Computed values

* ordered Hf0.5Zr0.5O2 (P2_1), As-on-O substitution, an ordered alloy, on the 2a site with 2 Zr + 1 Hf + 1 O neighbours at a mean 2.21 Å: r²SCAN with HSE06 band edges (remark: a charge may not be stable; the host's gap may be too narrow; this method missed its lab check) ε(+/0) − Ev 3.13 eV, Ec − ε(+/0) 2.58 eV, ε(0/−) − Ev 3.29 eV, Ec − ε(0/−) 2.42 eV
* Bi interstitial in a-Si3N4, mean over cells' lowest sites: r²SCAN+rVV10 on r²SCAN geometries (remark: not checked against measurements; a learned potential made the glass; the guest binds to a flaw of the glass in some cells) ε(3+/2+) − Ev 0.92 eV, ε(2+/+) − Ev 1.09 eV, ε(+/−) − Ev 1.94 eV
* V_Ge in free-standing single-layer GeSe, puckered structure: dielectric-dependent range-separated hybrid r²SCAN (remark: one charge is never the lowest in HSE06 (negative U); a charge is only barely stable; such values missed their lab check) ε(0/−) − Ev 1.43 eV, Ec − ε(0/−) 1.22 eV, (0/-1) transition level referenced to vacuum -4.08 eV
* ZrO2 (P42/nmc), interstitial Ag: r²SCAN with HSE06 band edges (remark: a lower state may be missing; less sure for a partly filled d or f shell; the host's gap may be too narrow) ε(+/−) − Ev 5.05 eV, Ec − ε(+/−) 0.66 eV
* N-doped amorphous In-Zn-O (one N_O, In:Zn = 1:3), at an O site originally bonded to Zn at 1.99 Å, Zn at 2.02 Å, In at 2.13 Å, In at 2.30 Å: HSE06 (remark: a learned potential made the glass; not checked against measurements, and a related check on crystals missed; one site in one model) ε(+/−) − Ev 0.99 eV
* wurtzite BeO (P63mc), In on Be's site: G0W0@r²SCAN + r²SCAN relaxation energies (remark: the host's gap may be too narrow; not converged with the cell's size; not checked against measurements) ε(+/0) − Ev 7.28 eV, ε(0/−) − Ev 7.53 eV
* Si, N in an interstitial position, in its lowest form at each charge: DD-r²SCAN ε(+/0) − Ev 0.40 eV, dε(+1/0)/dP, referenced to the VBM -10 meV/GPa, rate of change with pressure of EC − ET for the (+1/0) level -7 meV/GPa; vs lab value: Si (Fd-3m): defect level below the conduction band = 0.142 eV (for N, donor, ion implanted at 625 C, possibly interstitial N)
* zinc-blende CdS (F-43m), Zn on Cd's site: DD-RSH-CAM (remark: a charge may not be stable) ε(2+/0) − Ev 0.16 eV, Ec − ε(2+/0) 2.52 eV